{"formula": "bare Si(100) in the p(2×2) buckled-dimer reconstruction", "case": "Cl atom (bonded to Si of the surface; one of 2 alike) of reacted SnCl4 (split into Cl2Sn (on Si) and 2 × Cl (on Si)), surface coverage 0.85 nm⁻²", "xc": "r²SCAN ΔSCF on r²SCAN+rVV10 geometries", "remark": "not checked against measurements; other products may be lower", "Cl 2p3/2 binding energy minus that of Cl bonded to Sn in gaseous SnCl4 [eV]": -2.12, "initial-state Cl 2p3/2 chemical shift referenced to Sn-bonded Cl in the free SnCl4 molecule [eV]": -0.35, "final-state component ΔE_final of the Cl 2p3/2 shift from Cl bonded to Sn in SnCl4 gas [eV]": -1.77}
{"formula": "pristine Mo(110)", "case": "Cl atom (bonded to 3 Mo of the surface; one of 2 alike) of reacted SiH2Cl2 (split into SiH2 (on Mo) and 2 × Cl (on Mo)), surface coverage 0.89 nm⁻²", "xc": "r²SCAN ΔSCF on r²SCAN+rVV10 geometries", "remark": "not checked against measurements; other products may be lower", "ΔBE(Cl 2p3/2) vs. Cl bonded to Si in SiH2Cl2(g) (adsorbate-free surface work function Φ added) [eV]": -2.49, "initial-state contribution to the Cl 2p3/2 core-level shift relative to Cl bonded to Si in gas-phase SiH2Cl2, with the work function of the adsorbate-free surface added [eV]": 0.95, "Cl 2p3/2 final-state shift (screening part only) vs. Si-bonded Cl in SiH2Cl2(g), after adding the adsorbate-free surface work function [eV]": -3.44}
{"formula": "Ir(111)-(2×2) with 0.25 ML of O in fcc sites", "case": "Cl atom (in CH3AlCl; bonded to Al) of reacted AlMe2Cl (split into CH3AlCl (on Ir and O) and CH3 (on O)), surface coverage 0.98 nm⁻²", "xc": "r²SCAN ΔSCF on r²SCAN+rVV10 geometries", "remark": "not checked against measurements; other products may be lower", "core-level Cl 2p3/2 binding-energy shift (relative to Cl bonded to Al in gaseous AlMe2Cl, after adding the adsorbate-free surface's work function) [eV]": -1.23, "initial-state part of the Cl 2p3/2 shift (relative to Cl bonded to Al in gaseous AlMe2Cl, after adding the adsorbate-free surface's work function) [eV]": 0.63, "final-state (screening) part of the Cl 2p3/2 shift (relative to Cl bonded to Al in gaseous AlMe2Cl, after adding the adsorbate-free surface's work function) [eV]": -1.86}
{"formula": "clean monoclinic HfO2(-111) slab", "case": "Cl atom (in Cl2Hf; bonded to Hf, and to Hf of the surface) of the adsorbed product of the step HfCl3* → HfCl2* + Cl* (earlier: HfCl4 dissociates at its bond to Cl), surface coverage 0.76 nm⁻²", "xc": "r²SCAN ΔSCF on r²SCAN+rVV10 geometries", "remark": "not checked against measurements; the product may have lower forms", "Cl 2p3/2 binding energy minus that of Cl bonded to Hf in gaseous HfCl4 [eV]": -2.37, "initial-state Cl 2p3/2 chemical shift referenced to Hf-bonded Cl in the free HfCl4 molecule [eV]": -1.14, "final-state component ΔE_final of the Cl 2p3/2 shift from Cl bonded to Hf in HfCl4 gas [eV]": -1.23}
{"formula": "bare α-Al2O3(0001)", "case": "Cl atom (in Cl4Nb; bonded to Nb, and to Al of the surface; one of 2 alike) of reacted NbCl5 (split into Cl4Nb (on Al and O) and Cl (on Al)), coverage 0.73 per nm²", "xc": "r²SCAN ΔSCF on r²SCAN+rVV10 geometries", "remark": "not checked against measurements; other products may be lower", "ΔBE(Cl 2p3/2) relative to the site-averaged value for Cl bonded to Nb in gas-phase NbCl5 [eV]": -1.34, "initial-state part of the Cl 2p3/2 shift (relative to Cl bonded to Nb in gaseous NbCl5, the mean over its unlike such atoms) [eV]": -0.82, "final-state (screening) part of the Cl 2p3/2 shift (relative to Cl bonded to Nb in gaseous NbCl5, the mean over its unlike such atoms) [eV]": -0.52}
{"formula": "(101)-oriented α-cristobalite SiO2 with a single-silanol surface concentration of 4.9 × 10¹⁴ cm⁻²", "case": "Cl atom (in Cl2HOSi; bonded to Si; one of 2 alike) of the adsorbed product of the step O-SiCl3* + H2O → O-SiCl2(OH)* + HCl (earlier: SiCl4 binds at O-H and loses Cl as HCl), surface coverage 0.61 nm⁻²", "xc": "r²SCAN ΔSCF on r²SCAN+rVV10 geometries", "remark": "not checked against measurements; the product may have lower forms", "Cl 2p3/2 binding energy minus that of Cl bonded to Si in gaseous SiCl4 [eV]": -0.82, "initial-state Cl 2p3/2 chemical shift referenced to Si-bonded Cl in the free SiCl4 molecule [eV]": -0.31, "final-state component ΔE_final of the Cl 2p3/2 shift from Cl bonded to Si in SiCl4 gas [eV]": -0.51}
{"formula": "pristine Cu(100)", "case": "Cl atom (in ClMoO2; bonded to Mo) of reacted MoO2Cl2 (split into ClMoO2 (on Cu) and Cl (on Cu)), surface coverage 0.99 nm⁻²", "xc": "r²SCAN ΔSCF on r²SCAN+rVV10 geometries", "remark": "not checked against measurements; other products may be lower", "ΔBE(Cl 2p3/2) vs. Cl bonded to Mo in MoO2Cl2(g) (adsorbate-free surface work function Φ added) [eV]": -3.37, "initial-state contribution to the Cl 2p3/2 core-level shift relative to Cl bonded to Mo in gas-phase MoO2Cl2, with the work function of the adsorbate-free surface added [eV]": -0.86, "Cl 2p3/2 final-state shift (screening part only) vs. Mo-bonded Cl in MoO2Cl2(g), after adding the adsorbate-free surface work function [eV]": -2.51}
{"formula": "NH2/NH3-terminated AlN(0001) (3:1, one adsorbate on each top Al atom)", "case": "Cl atom (bonded to Hf; accepting an H bond from N; one of 4 alike) of intact adsorbed HfCl4, surface coverage 1.00 nm⁻²", "xc": "r²SCAN ΔSCF on r²SCAN+rVV10 geometries", "remark": "not checked against measurements; the slab has an unscreened polarization field", "Cl 2p3/2 binding energy minus that of Cl bonded to Hf in gaseous HfCl4 [eV]": -4.67, "initial-state Cl 2p3/2 chemical shift referenced to Hf-bonded Cl in the free HfCl4 molecule [eV]": -3.46, "final-state component ΔE_final of the Cl 2p3/2 shift from Cl bonded to Hf in HfCl4 gas [eV]": -1.21}
{"formula": "pristine Ru(0001)", "case": "Cl atom (in Cl3Mo; bonded to Mo, and to Ru of the surface; Cl-Mo 2.36 Å, Cl-surface Ru 2.57 Å) of the adsorbed product of the step MoCl4* → MoCl3* + Cl* (earlier: MoCl5 dissociates at its bond to Cl), surface coverage 0.99 nm⁻²", "xc": "PBEsol ΔSCF on r²SCAN+rVV10 geometries", "remark": "not checked against measurements; the product may have lower forms", "ΔBE(Cl 2p3/2) vs. Cl bonded to H in HCl(g) (adsorbate-free surface work function Φ added) [eV]": -3.39}
{"formula": "β-Si3N4(0001) with 6.0 NH2 and 6.0 NH per nm²", "case": "Cl atom (bonded to Hf) of intact adsorbed HfCl4, coverage 0.67 per nm²", "xc": "PBEsol ΔSCF on r²SCAN+rVV10 geometries", "remark": "not checked against measurements", "Cl 2p3/2 binding energy minus that of Cl bonded to Hf in gaseous HfCl4 [eV]": -3.18}
{"formula": "bare MgO(100) surface", "case": "Cl atom (bonded to Mo, and to Mg of the surface) of intact adsorbed MoO2Cl2, surface coverage 0.71 nm⁻²", "xc": "HSE06 ΔSCF on r²SCAN+rVV10 geometries", "remark": "not checked against measurements; a bond of the surface opens", "Cl 2p3/2 binding energy minus that of Cl bonded to Mo in gaseous MoO2Cl2 [eV]": -3.33}
{"formula": "bare RuAl(110) surface", "case": "Cl atom (in CH3AlCl; bonded to Al, and to Ru of the surface) of reacted AlMeCl2 (split into CH3AlCl (on Ru) and Cl (on Al and Ru)), surface coverage 1.00 nm⁻²", "xc": "RPBE ΔSCF on r²SCAN+rVV10 geometries", "remark": "not checked against measurements; other products may be lower", "core-level Cl 2p3/2 binding-energy shift (relative to Cl bonded to Al in gaseous AlMeCl2, after adding the adsorbate-free surface's work function) [eV]": -2.53}
{"formula": "CoSi2(111) (bare, Si-Co-Si termination)", "case": "Cl atom (in Cl3Zr; bonded to Zr) of reacted ZrCl4 (split into Cl3Zr (on Co and Si) and Cl (on Co and Si)), surface coverage 0.91 nm⁻²", "xc": "RPBE ΔSCF on r²SCAN+rVV10 geometries", "remark": "not checked against measurements; other products may be lower", "ΔBE(Cl 2p3/2) vs. Cl bonded to Zr in ZrCl4(g) (adsorbate-free surface work function Φ added) [eV]": -2.70}